Simulation summary

At the SevenNet-l3i5 (machine-learned potential) level, NaHZnP₂O₇ in P1̄ (+3% uniaxial strain along [100], other dimensions held) shows an energy relative to the unstrained cell of 2.520 meV/atom and a uniaxial stress, positive in tension of 2.058 GPa.
According to PBE, AlInB₂N₄ in Pm (+1% biaxial strain in the (010) plane) has an energy relative to the unstrained cell of 2.319 meV/atom and a mean in-plane stress, positive in tension of 4.126 GPa.